Simulation summary

formula & symmetry & theory & remark & highest-frequency Γ mode without LO–TO splitting [cm^-1] \\
\hline
KBaHgAs & F-43m & PBEsol & without LO-TO splitting & 130 \\